Relaxed structures from a DFT study of B on N's site in InAl7N8 (Cm)

They can include metastable forms and reference structures, such as a clean host or a free molecule. Learned potentials proposed many of the starting structures, and made any amorphous part.

A periodic cell (Al28BIn4N31, charge +6), relaxed in r2SCAN with forces of up to 0.12 eV/Å left:
64
Lattice="-5.0701 6.3149 5.4776 5.0701 6.3149 -5.4776 -5.1002 6.3149 -5.4806" pbc="T T T"
Al 0.085 11.019 -8.213
N -0.778 9.505 -7.531
N -0.399 12.62 -7.305
Al -2.609 9.334 -7.237
Al -2.188 12.611 -7.121
In 0.017 9.473 -5.577
N 2.12 9.434 -5.479
N -3.181 9.485 -5.49
In -5.026 12.622 -5.479
N -2.919 12.62 -5.456
N -3.184 15.755 -5.493
N -0.74 7.834 -4.559
Al -2.508 11.008 -4.58
Al -2.508 14.235 -4.583
Al -2.62 7.95 -4.545
N -5.637 7.98 -4.484
N -5.744 10.93 -4.547
N -0.637 11.142 -4.52
N -5.746 14.314 -4.546
N -5.641 17.264 -4.482
Al 2.759 8.218 -4.315
Al -0.218 4.554 -2.843
N 1.804 5.03 -2.809
N 1.805 7.626 -2.79
Al -0.25 8.073 -2.84
Al -5.129 11.025 -2.792
N -3.205 11.012 -2.769
Al 0.001 11.061 -2.789
Al -5.124 14.217 -2.793
N -3.202 14.236 -2.77
N -3.082 4.687 -2.709
B 1.053 6.329 -2.673
Al -4.987 7.908 -2.734
N -3.079 7.929 -2.706
Al -2.492 12.623 -2.295
N -0.341 6.315 -2.155
N -5.852 9.421 -2.056
Al -7.641 12.613 -1.98
N -0.694 12.625 -2.015
Al -2.673 6.306 -1.853
N -5.719 12.622 -1.918
Al -2.478 3.086 -1.824
N -0.575 3.089 -1.833
Al -2.486 9.536 -1.818
N -0.584 9.537 -1.828
Al -7.697 9.557 -1.775
In -5.065 9.458 -0.102
N -7.948 12.619 -0.057
Al -5.864 12.622 -0.067
Al 0.013 3.169 -0.016
N -3.074 6.309 -0.019
Al 0.011 9.446 -0.013
N -2.958 9.497 0.003
Al -5.007 6.308 0.058
Al -2.502 4.754 0.892
Al -2.503 7.863 0.894
Al -7.685 10.972 0.931
N -5.807 11.098 0.921
N -5.706 7.787 0.958
Al -2.315 10.718 1.16
N -3.176 4.709 2.689
Al -5.068 7.873 2.687
N -3.174 7.894 2.692
In -5.03 6.305 5.396

A periodic cell (Al28BIn4N31, charge +5, atomic moments summing to 0.3 μB), relaxed in r2SCAN with forces of up to 0.15 eV/Å left:
64
Lattice="-5.0701 6.3149 5.4776 5.0701 6.3149 -5.4776 -5.1002 6.3149 -5.4806" pbc="T T T"
Al 0.06 11.009 -8.228
N -0.762 9.499 -7.513
Al -2.614 9.398 -7.285
N -0.394 12.622 -7.304
Al -2.62 15.834 -7.291
Al -2.184 12.618 -7.118
In 0.019 9.48 -5.571
N 2.122 9.417 -5.482
N -3.178 9.498 -5.502
In -5.028 12.623 -5.47
N -2.919 12.621 -5.459
N -3.179 15.745 -5.503
Al -2.607 7.96 -4.56
Al -2.506 11.027 -4.557
Al -2.507 14.217 -4.559
N -0.729 7.837 -4.549
N -5.659 7.978 -4.489
Al 2.679 7.979 -4.496
N -5.734 10.932 -4.537
N -0.631 11.145 -4.514
N -5.735 14.313 -4.537
N -5.661 17.266 -4.488
Al -0.213 4.552 -2.835
N 1.807 5.016 -2.794
N 1.808 7.614 -2.789
Al -0.227 8.069 -2.834
Al -5.118 11.023 -2.783
N -3.197 11.02 -2.754
Al 0.003 11.066 -2.782
Al -5.117 14.221 -2.783
N -3.196 14.225 -2.754
N -3.094 4.688 -2.723
Al -5.01 7.92 -2.75
N -3.092 7.928 -2.722
B 1.058 6.316 -2.646
N -0.344 6.311 -2.144
Al -2.523 12.623 -2.117
N -5.834 9.43 -2.037
Al -7.632 12.62 -1.976
N -0.683 12.623 -2.009
Al -2.702 6.307 -1.854
N -5.71 12.622 -1.914
Al -2.489 3.091 -1.828
N -0.582 3.089 -1.83
Al -2.492 9.526 -1.825
N -0.586 9.531 -1.828
In -5.056 9.451 -0.095
N -7.93 12.622 -0.056
Al -5.824 12.623 -0.06
Al 0.001 3.163 -0.004
N -3.062 6.307 -0.008
N -2.952 9.514 -0.001
Al 0.001 9.453 -0.003
Al -4.997 6.308 0.066
Al -2.493 4.717 0.908
Al -2.494 7.898 0.908
Al -7.676 10.968 0.917
N -5.798 11.094 0.93
N -5.701 7.785 0.964
Al -2.392 10.952 0.982
N -3.172 4.71 2.699
Al -5.067 7.866 2.696
N -3.172 7.901 2.7
In -5.004 6.306 5.401

A periodic cell (Al28BIn4N31, charge +6), relaxed in r2SCAN with forces of up to 0.25 eV/Å left:
64
Lattice="-5.0701 6.3149 5.4776 5.0701 6.3149 -5.4776 -5.1002 6.3149 -5.4806" pbc="T T T"
Al 0.174 11.156 -8.018
N -0.793 9.554 -7.558
Al -2.487 12.64 -7.374
Al -2.599 15.822 -7.361
N -0.585 12.675 -7.296
Al -2.704 9.387 -7.181
Al -4.935 15.708 -5.632
Al -0.731 6.322 -5.458
In -0.02 9.472 -5.512
N 2.094 9.487 -5.51
N -2.992 12.615 -5.536
In -5.103 12.696 -5.455
N -3.043 15.734 -5.523
N -2.795 6.269 -5.433
Al -5.108 9.54 -5.44
N -3.199 9.478 -5.418
Al -0.046 12.636 -5.448
Al -2.548 11.043 -4.576
Al -2.511 14.178 -4.603
N -0.724 7.843 -4.472
N -5.685 8.027 -4.464
N -5.774 10.997 -4.487
N -0.682 11.167 -4.502
N -5.863 14.499 -4.467
Al -2.588 7.974 -4.422
N -5.171 17.217 -4.446
Al 2.692 8.249 -4.336
N 2.023 4.633 -2.929
Al -0.018 7.904 -2.771
Al -5.104 11.082 -2.752
Al -0.012 11.058 -2.774
N -3.19 14.268 -2.78
Al -5.044 7.937 -2.693
N 1.901 7.882 -2.743
N -3.193 11.06 -2.73
Al -5.099 14.224 -2.718
N -3.033 4.75 -2.643
Al -0.092 4.803 -2.641
N -3.163 7.981 -2.612
Al -2.493 12.659 -2.243
N -5.797 9.511 -2.04
N -0.695 12.648 -1.978
N -0.664 6.377 -1.946
Al -7.626 12.6 -1.904
N -5.706 12.66 -1.853
Al -2.437 3.156 -1.828
N -0.529 3.182 -1.82
Al -2.531 6.383 -1.801
N -0.583 9.498 -1.835
Al -2.491 9.572 -1.764
In -5.324 9.455 -0.082
In -0.033 0.056 -0.043
N -3.177 6.331 -0.003
N -2.959 9.721 0.278
Al -2.545 4.79 0.918
N -5.711 7.792 1.021
Al -2.666 7.806 0.961
Al -8.247 10.987 0.981
N -4.974 11.261 0.958
B -3.628 10.74 1.164
Al -1.538 9.964 1.603
N -3.189 4.746 2.722
Al -5.068 7.918 2.75
N -3.176 7.874 2.779

A periodic cell (Al28BIn4N31, charge +5, atomic moments summing to 0.3 μB), relaxed in r2SCAN with forces of up to 0.23 eV/Å left:
64
Lattice="-5.0701 6.3149 5.4776 5.0701 6.3149 -5.4776 -5.1002 6.3149 -5.4806" pbc="T T T"
Al -0.019 10.987 -8.22
N -0.747 9.413 -7.55
Al -2.621 9.459 -7.453
Al -2.52 12.604 -7.416
Al 2.545 9.35 -7.276
N -0.612 12.571 -7.333
Al -2.738 15.85 -7.206
N -3.059 9.528 -5.576
In -0.305 9.477 -5.592
N -3.019 12.631 -5.575
N -2.821 6.346 -5.469
Al -0.072 12.615 -5.483
N -3.23 15.754 -5.437
N 2.075 9.216 -5.235
Al -3.2 7.948 -4.551
Al -2.536 11.091 -4.604
Al -2.577 14.176 -4.567
N 0.045 7.686 -4.545
N -5.192 8.04 -4.486
N -5.893 10.747 -4.504
N -0.66 11.143 -4.493
N -5.793 14.239 -4.512
N -5.722 17.212 -4.496
B 1.413 8.176 -4.361
N 1.992 7.982 -2.967
Al -0.036 4.717 -2.813
N 1.878 4.756 -2.826
Al -5.12 11.018 -2.756
N -3.219 10.976 -2.811
Al -0.034 11.025 -2.759
Al -5.117 14.159 -2.778
Al -0.13 7.821 -2.673
N -3.059 7.862 -2.691
N -3.21 14.153 -2.727
N -3.198 4.632 -2.648
Al -4.923 7.774 -2.583
N -5.897 9.375 -2.121
N -0.696 6.24 -1.982
Al -2.579 12.554 -2.007
N -0.715 12.602 -2.027
N -0.611 3.125 -1.872
Al -2.476 9.461 -1.864
N -5.739 12.579 -1.892
Al -7.66 12.654 -1.93
Al -2.564 6.231 -1.836
N -0.561 9.438 -1.85
Al 0.147 3.229 -0.192
N -2.999 9.437 -0.07
In -5.108 9.455 -0.071
In -0.097 12.561 -0.077
In -0.029 6.235 -0.011
N -3.201 6.293 -0.034
Al -0.051 9.395 0.023
Al -5.801 12.604 -0.019
Al -2.7 4.813 0.932
N -5.778 7.767 0.937
Al -2.566 7.856 0.893
Al -2.482 10.907 0.929
Al -7.692 10.959 1.017
N -5.827 11.082 0.967
Al -1.574 2.65 1.562
Al -5.118 7.864 2.669
N -3.22 7.874 2.689
N -3.204 4.741 2.752

A periodic cell (Al28BIn4N31, charge +4), relaxed in r2SCAN with forces of up to 0.12 eV/Å left:
64
Lattice="-5.0701 6.3149 5.4776 5.0701 6.3149 -5.4776 -5.1002 6.3149 -5.4806" pbc="T T T"
Al 0.182 11.157 -8.027
N -0.801 9.565 -7.562
Al -2.589 15.776 -7.451
Al -2.483 12.663 -7.389
N -0.571 12.68 -7.3
Al -2.709 9.405 -7.172
Al -4.914 15.697 -5.641
N -3.024 15.714 -5.551
Al -0.677 6.341 -5.467
In 4.916 6.368 -5.518
In 0.011 9.477 -5.513
N 2.111 9.499 -5.513
N -2.98 12.621 -5.543
In -5.089 12.705 -5.46
N -2.784 6.268 -5.436
Al -5.124 9.533 -5.415
N -3.195 9.507 -5.398
Al -0.038 12.631 -5.447
Al 2.569 7.872 -4.642
N -0.736 7.862 -4.474
N -5.698 8.052 -4.456
N -5.754 11.018 -4.477
Al -2.548 11.09 -4.502
N -0.677 11.162 -4.512
Al -2.511 14.149 -4.542
N -5.862 14.498 -4.475
N -5.144 17.2 -4.451
Al -2.605 7.964 -4.438
N 2.027 4.653 -2.926
Al 0.009 7.903 -2.787
N 1.915 7.856 -2.821
Al -0.016 11.077 -2.777
N -3.189 14.271 -2.767
N -3.028 4.761 -2.659
Al -5.061 7.956 -2.724
Al -5.075 11.103 -2.741
N -3.172 11.113 -2.665
Al -5.081 14.237 -2.725
Al -0.075 4.791 -2.642
N -3.164 7.994 -2.616
N -0.66 6.375 -1.954
N -5.782 9.529 -2.043
N -0.683 12.641 -2.014
Al -7.641 12.598 -1.885
N -5.72 12.68 -1.867
Al -2.449 3.153 -1.829
N -0.528 3.183 -1.814
Al -2.531 6.392 -1.808
N -0.575 9.494 -1.84
Al -2.493 9.594 -1.757
Al -2.586 12.716 -1.771
In -5.348 9.461 -0.074
N -3.163 6.329 0
N -2.953 9.731 0.274
Al -2.53 4.747 0.926
N -5.7 7.785 1.019
Al -2.67 7.814 0.965
Al -8.222 10.988 0.952
N -5.01 11.244 0.973
B -3.605 10.824 1.123
Al -1.541 9.975 1.589
N -3.186 4.748 2.718
Al -5.08 7.899 2.759
N -3.176 7.885 2.783

A periodic cell (Al56BIn8N63, charge +4), relaxed in r2SCAN with forces of up to 0.14 eV/Å left:
128
Lattice="-10.1702 -6.3149 -0.003 10.1702 -6.3149 0.003 0.0301 -6.3149 10.9582" pbc="T T T"
N 2.061 -9.528 0.001
Al 5.038 -6.356 0.019
N 7.008 -6.35 0.011
N -8.07 -6.339 0.025
N 2.117 -6.338 0.004
N 1.962 -3.2 0.005
N -3.023 -9.329 0.317
Al -8.106 -7.921 0.945
Al -2.518 -4.691 0.922
Al -2.688 -11.191 0.983
Al 2.623 -11.088 0.955
N -0.765 -10.798 1.036
N -0.293 -8.05 1.041
Al 2.583 -7.909 0.957
Al 7.681 -7.905 0.966
N -5.007 -7.767 0.989
N 4.453 -7.796 1.021
N -5.682 -4.878 1
N 4.439 -4.881 1.04
Al 2.529 -4.805 0.981
N -0.646 -4.627 1.011
N -0.544 -1.654 1.001
B -3.65 -8.273 1.193
Al -1.61 -9.061 1.64
N -3.101 -8.057 2.6
N 1.922 -11.036 2.746
Al -5.054 -4.767 2.745
N -3.146 -4.801 2.725
N -3.179 -11.102 2.8
Al 0.03 -11.056 2.771
N -8.247 -7.922 2.779
N 2.044 -7.915 2.809
Al 5.105 -7.889 2.761
N 7.034 -7.894 2.756
Al 10.14 -7.916 2.808
Al 0.213 -7.816 2.817
Al 5.064 -4.775 2.788
Al 0.016 -4.71 2.758
N 1.929 -4.734 2.775
Al -5.158 -7.875 2.857
N -0.78 -9.425 3.417
N -5.79 -6.312 3.516
N 4.424 -6.325 3.541
N -0.7 -3.168 3.527
Al -2.429 -6.308 3.617
Al -2.483 -12.679 3.69
N -0.563 -12.618 3.661
Al 2.489 -12.621 3.67
Al -7.585 -9.497 3.674
N -5.648 -9.477 3.67
Al 2.664 -9.49 3.665
N 4.569 -9.5 3.659
Al 7.583 -9.495 3.663
N -0.533 -6.315 3.656
Al 2.556 -6.31 3.692
Al -2.682 -9.591 3.815
N -2.942 -6.327 5.433
In -5.047 -12.634 5.497
N -2.939 -12.639 5.506
Al 0.002 -12.632 5.527
N 1.944 -12.634 5.5
In 5.113 -12.624 5.49
In -10.143 -9.472 5.487
N -8.031 -9.478 5.488
In 0.031 -9.458 5.452
N 2.13 -9.478 5.468
Al 5.102 -9.475 5.516
N 7.046 -9.475 5.515
Al 0.014 -6.301 5.526
N 1.954 -6.314 5.51
Al -5.133 -9.472 5.561
N -3.174 -9.471 5.563
Al 2.556 -14.209 6.439
Al -7.612 -11.058 6.442
Al -2.513 -11.067 6.45
Al 2.565 -11.058 6.424
Al 7.654 -11.045 6.44
Al -2.514 -7.872 6.437
Al 2.573 -7.893 6.424
Al -2.511 -14.215 6.455
N -0.638 -14.094 6.502
N -0.64 -11.143 6.458
N -5.738 -10.949 6.497
N 4.447 -10.937 6.483
N -5.737 -7.99 6.495
N 4.45 -8.014 6.487
N -0.641 -7.78 6.469
N -0.646 -4.848 6.494
Al 0.019 -14.184 8.233
N 1.927 -14.203 8.249
Al 5.104 -14.211 8.229
Al 0.008 -11.062 8.209
N 1.913 -11.084 8.225
Al 10.181 -11.054 8.225
Al -5.066 -11.02 8.22
N -3.156 -10.999 8.225
Al 5.093 -11.04 8.217
N -3.153 -7.879 8.226
Al 0.01 -7.862 8.217
N 1.918 -7.863 8.234
Al 5.092 -7.89 8.22
N -3.167 -14.207 8.3
N -8.246 -11.068 8.252
N 7.01 -10.986 8.298
N 4.362 -9.461 8.931
N -0.703 -12.62 8.993
N -5.727 -9.462 8.991
N -0.696 -6.296 8.992
Al 2.573 -15.795 9.096
Al -7.562 -12.63 9.127
N -5.636 -12.623 9.141
Al -2.577 -12.569 9.097
Al 2.606 -12.638 9.129
N 4.531 -12.619 9.143
Al 7.586 -12.617 9.112
N -0.544 -9.463 9.118
Al 2.458 -9.477 9.058
Al -2.468 -9.442 9.103
N -0.564 -15.775 9.177
Al -2.475 -15.73 9.188
In -0.025 -18.832 10.93
Al 0.234 -15.777 10.888
In 0.019 -12.631 10.936
Al -4.914 -12.519 10.898
In -5.014 -9.467 10.945
Al -0.037 -9.497 10.945
In 4.813 -9.534 10.885
N -2.885 -9.433 10.946

A periodic cell (Al56BIn8N63, charge +6), relaxed in r2SCAN with forces of up to 0.18 eV/Å left:
128
Lattice="-10.1702 -6.3149 -0.003 10.1702 -6.3149 0.003 0.0301 -6.3149 10.9582" pbc="T T T"
N 2.035 -9.512 0.004
N -7.87 -6.373 0.043
Al 5.053 -6.367 0.022
Al -5.795 -6.343 0.019
N 2.124 -6.337 0.006
N 7.039 -6.345 0.013
N 1.97 -3.211 0.004
N -2.889 -3.122 0.014
N -3.025 -9.311 0.314
Al -2.687 -11.175 0.985
Al 2.579 -10.993 1.027
N -0.751 -10.79 1.039
Al -8.237 -7.963 0.978
N -0.319 -8.029 1.044
Al 2.591 -7.899 0.963
Al 7.717 -7.853 0.962
N 4.47 -7.807 1.021
N -5.01 -7.737 0.969
N 4.459 -4.894 1.045
N -5.725 -4.842 1.036
Al 2.553 -4.809 0.987
N -0.575 -4.612 1.034
N -0.432 -1.642 0.989
B -3.674 -8.263 1.188
Al -2.346 -4.368 1.205
Al -1.623 -9.043 1.656
N -3.116 -8.039 2.591
Al -0.026 -14.224 2.847
N -3.169 -11.093 2.802
Al 0.01 -11.048 2.794
N 1.897 -11.028 2.777
N -8.257 -7.927 2.805
N 2.046 -7.913 2.808
Al 5.114 -7.892 2.761
N 7.063 -7.899 2.752
Al 0.216 -7.811 2.823
Al -5.069 -4.765 2.764
N -3.152 -4.788 2.777
Al 5.073 -4.775 2.796
Al 0.076 -4.717 2.803
N 1.964 -4.732 2.785
Al -5.156 -7.87 2.863
N -0.794 -9.411 3.42
N -5.795 -6.311 3.519
N 4.444 -6.331 3.544
N -0.711 -3.176 3.525
Al -2.417 -6.318 3.641
Al -2.484 -12.666 3.697
N -0.572 -12.615 3.675
Al 2.483 -12.627 3.684
Al -7.563 -9.493 3.683
N -5.631 -9.473 3.674
Al 2.663 -9.48 3.682
N 4.572 -9.496 3.669
Al 7.58 -9.468 3.729
N -0.525 -6.31 3.663
Al 2.576 -6.315 3.698
Al -2.697 -9.577 3.817
N -2.943 -6.337 5.441
In -5.055 -12.641 5.505
N -2.941 -12.645 5.519
Al 0.007 -12.632 5.537
N 1.943 -12.64 5.509
In -10.125 -9.478 5.491
N -8.019 -9.476 5.494
In 0.029 -9.459 5.452
N 2.127 -9.49 5.475
Al 5.084 -9.485 5.527
N 7.031 -9.496 5.53
In -5.058 -6.319 5.493
Al 0.022 -6.307 5.534
N 1.961 -6.318 5.513
Al -5.136 -9.476 5.571
N -3.179 -9.465 5.567
Al -2.511 -14.258 6.402
Al 2.574 -14.208 6.446
Al -7.602 -11.057 6.434
Al 2.576 -11.069 6.427
Al 7.655 -11.065 6.446
Al -2.521 -11.038 6.412
Al -2.512 -7.875 6.445
Al 2.57 -7.905 6.413
N -0.644 -14.101 6.507
N -0.651 -11.145 6.469
N -5.728 -10.956 6.513
N 4.453 -10.948 6.493
N -5.724 -7.996 6.509
N 4.444 -8.021 6.49
N -0.642 -7.784 6.471
N -0.647 -4.85 6.492
Al 0.059 -14.214 8.223
N -8.255 -11.059 8.246
Al 0.049 -11.052 8.195
N 1.933 -11.09 8.229
Al 5.106 -11.052 8.223
Al -5.08 -11.041 8.242
N -3.156 -11.026 8.246
Al 10.178 -11.048 8.216
Al -5.051 -7.906 8.237
N -3.131 -7.901 8.246
Al 0.008 -7.877 8.21
N 1.907 -7.893 8.221
Al 5.078 -7.903 8.219
N -3.172 -14.24 8.261
N 1.947 -14.211 8.257
N 7.026 -10.999 8.302
Al -2.436 -12.633 8.708
N 4.379 -9.469 8.941
Al -7.607 -12.645 9.025
N -0.656 -12.629 8.988
N -5.71 -9.477 9.011
N -0.663 -6.301 9.003
Al 2.586 -15.798 9.105
N -5.681 -12.643 9.124
Al 2.631 -12.642 9.131
Al 7.604 -12.626 9.115
Al -2.445 -9.458 9.114
N -0.536 -9.48 9.116
Al 2.481 -9.489 9.06
N -0.566 -15.774 9.174
Al -2.471 -15.748 9.183
N 4.552 -12.629 9.153
In 0.02 -18.787 10.925
Al 0.213 -15.752 10.888
In 0.031 -12.628 10.943
In 4.825 -9.553 10.892
Al 0.024 -9.512 10.909
In -5.001 -9.488 10.955

A periodic cell (Al56BIn8N63, charge +5, atomic moments summing to 0.3 μB), relaxed in r2SCAN with forces of up to 0.22 eV/Å left:
128
Lattice="-10.1702 -6.3149 -0.003 10.1702 -6.3149 0.003 0.0301 -6.3149 10.9582" pbc="T T T"
N -2.878 -9.51 0.004
N 1.969 -9.416 0
N -7.878 -6.26 0.042
Al -5.726 -6.302 0.012
N 2.124 -6.291 0.005
Al 5.055 -6.263 0.023
N 7.041 -6.28 0.017
N 2.038 -3.117 0.003
N -3.028 -3.318 0.314
Al -2.447 -11.058 0.965
N -0.425 -10.993 0.991
Al 1.937 -10.984 0.973
Al -2.434 -8.019 1.009
N -0.593 -8.022 1.029
Al -7.588 -7.944 1.015
N -5.727 -7.798 1.035
Al 2.541 -7.818 0.985
Al 7.485 -7.768 0.987
N 4.454 -7.734 1.046
N -5.022 -4.88 0.976
N 4.469 -4.818 1.019
Al 2.59 -4.73 0.96
N -0.308 -4.598 1.044
N -0.751 -1.842 1.034
B -3.67 -4.385 1.177
Al -1.625 -3.594 1.65
N -3.116 -4.59 2.588
N -3.108 -11.053 2.747
N -3.141 -7.837 2.735
Al 0.011 -14.216 2.789
Al -5.05 -11.053 2.756
Al -0.021 -11.038 2.844
N 1.922 -11.021 2.806
N -8.271 -7.919 2.77
Al -5.05 -7.865 2.758
Al 0.049 -7.923 2.78
N 1.952 -7.899 2.784
Al 5.073 -7.854 2.794
N 7.001 -7.851 2.804
Al 0.217 -4.824 2.819
N 2.049 -4.717 2.809
Al 5.013 -11.071 2.865
N -0.791 -3.221 3.417
N -0.696 -9.463 3.53
N -5.791 -6.319 3.516
N 4.441 -6.298 3.545
Al -2.422 -6.323 3.623
Al -2.48 -12.59 3.695
N -0.566 -12.649 3.671
Al 2.489 -12.637 3.679
Al -7.5 -9.466 3.676
Al -2.578 -9.46 3.679
N 4.537 -9.469 3.679
N -5.592 -9.448 3.664
Al 2.602 -9.449 3.685
N -0.527 -6.322 3.661
Al 2.572 -6.319 3.695
Al 7.478 -9.365 3.821
N -2.939 -6.302 5.434
In -5.045 -12.624 5.505
N -2.936 -12.622 5.512
Al 0.01 -12.632 5.535
N 1.95 -12.626 5.506
N -8.039 -9.463 5.469
Al -5.065 -9.469 5.52
N -3.122 -9.467 5.517
In 0.039 -9.473 5.494
N 2.15 -9.47 5.497
In -5.054 -6.318 5.489
Al 0.021 -6.328 5.529
N 1.963 -6.316 5.512
In 0.031 -3.176 5.45
Al 5.042 -9.47 5.574
N 6.998 -9.474 5.572
Al -2.511 -14.2 6.445
Al 2.578 -14.199 6.425
Al 2.572 -11.053 6.444
Al 7.659 -11.072 6.442
Al -7.592 -11.045 6.411
Al -2.503 -11.036 6.44
Al -2.513 -7.896 6.436
Al 2.569 -7.891 6.438
N -0.638 -14.121 6.462
N -0.632 -11.165 6.503
N 4.447 -10.953 6.507
N -5.717 -10.929 6.489
N -5.712 -8.006 6.486
N 4.441 -7.993 6.514
N -0.644 -7.782 6.493
N -0.641 -4.852 6.469
N -3.153 -14.245 8.245
Al 0.039 -14.202 8.198
N 1.933 -14.175 8.224
N -8.262 -11.061 8.216
Al 0.046 -11.068 8.225
N 7.036 -11.058 8.241
Al -5.076 -11.05 8.219
Al 5.118 -11.045 8.238
Al -5.064 -7.901 8.218
Al 0.007 -7.904 8.215
N 1.916 -7.889 8.249
Al 5.104 -7.915 8.241
Al 0.008 -4.757 8.21
N -3.163 -11.053 8.293
N 1.945 -11.054 8.253
N -3.145 -7.955 8.299
N -5.794 -9.484 8.936
Al -2.507 -12.669 8.989
Al -7.602 -12.62 9.037
N -0.662 -12.639 8.978
N 4.456 -9.475 9.01
N -0.664 -6.335 9.002
Al -2.451 -15.809 9.108
N -0.536 -15.787 9.112
Al 2.476 -15.775 9.059
N -5.682 -12.626 9.117
Al 2.622 -12.622 9.132
Al 7.603 -12.64 9.118
Al 2.583 -9.469 9.103
N 4.549 -12.637 9.151
Al -2.474 -9.53 9.187
N -0.566 -9.491 9.173
Al -0.001 -15.744 10.918
In 4.822 -15.704 10.892
In 0.021 -12.639 10.936
Al 0.216 -9.511 10.885
In 0.017 -6.471 10.925
In -4.982 -15.775 10.951

A periodic cell (Al28BIn4N31, charge +6), relaxed in r2SCAN with forces of up to 0.12 eV/Å left:
64
Lattice="-5.0701 6.3149 5.4776 5.0701 6.3149 -5.4776 -5.1002 6.3149 -5.4806" pbc="T T T"
Al 0.139 11.136 -8.073
N -0.807 9.563 -7.601
Al 2.511 9.326 -7.275
Al -2.458 12.695 -7.344
N -0.555 12.682 -7.322
Al -2.699 9.411 -7.235
In 4.964 6.408 -5.557
N -3.121 15.737 -5.554
Al -0.837 6.355 -5.499
N -3.242 9.496 -5.483
In -0.102 9.495 -5.534
N 2.005 9.48 -5.51
N -3.002 12.643 -5.549
Al -0.09 12.66 -5.449
Al -2.594 11.054 -4.61
Al -2.527 14.227 -4.637
N -0.778 7.854 -4.499
Al -2.65 7.989 -4.477
N -5.745 8.06 -4.488
N -5.814 10.998 -4.515
N -0.732 11.189 -4.52
N -5.852 14.463 -4.5
N -5.201 17.233 -4.489
Al 2.636 8.267 -4.336
B 1.142 4.897 -3.806
N 2.147 4.755 -2.914
Al -0.056 7.903 -2.797
N -3.228 11.041 -2.777
Al -5.142 11.082 -2.773
Al -0.024 11.06 -2.809
Al -5.151 14.226 -2.768
N -3.247 14.226 -2.812
N -2.954 4.731 -2.708
Al -0.946 4.795 -2.662
N 1.874 7.882 -2.74
Al -5.098 7.98 -2.721
N -3.235 8.012 -2.701
Al -2.513 12.628 -2.305
N -5.813 9.537 -1.983
Al -7.678 12.629 -1.956
N -0.715 12.658 -2.027
N -0.813 6.44 -1.942
Al -7.676 9.531 -1.866
N -0.579 9.502 -1.901
N -5.751 12.665 -1.873
N -0.663 3.162 -1.834
Al -2.673 6.506 -1.778
Al -2.48 9.547 -1.819
Al 0.113 9.355 -0.196
In -5.01 9.482 -0.085
Al -0.055 3.244 -0.011
N -3.24 6.309 -0.008
In -0.008 6.363 -0.032
N -7.929 12.602 -0.006
N -2.88 9.506 0.052
Al -2.586 4.788 0.893
Al -2.639 7.799 0.89
Al -8.306 10.987 0.883
N -5.743 7.855 0.97
N -5.156 11.325 1.101
Al -1.688 10.057 1.405
N -3.206 4.756 2.696
Al -5.108 7.949 2.698
N -3.21 7.918 2.721
